{"formula": "COOH on Ru(0001)", "xc": "rev-vdW-DF2", "remark": "this method missed its lab check", "E_form (ref. H2O(g), CH4(g), H2(g)) [eV]": 1.01}